## trigonal CaZnSeS (space group P3m1, #156)
DFT-HSE06 results
computed direct gap E_g^dir: 2.60 eV
computed energy gap including spin-orbit interaction: 2.47 eV
mass per unit volume: 3.30 g/cm3
energy relative to competing phases: 195 meV/atom

## Ba2TmGaSe5 (space group Cmc21)
DFT-HSE06 results
remark: 4f levels left out
computed direct gap E_g^dir: 1.95 eV